In3PAs2 [I4/mmm]
functional: DFT-PBEsol
E_form: -0.04 eV/atom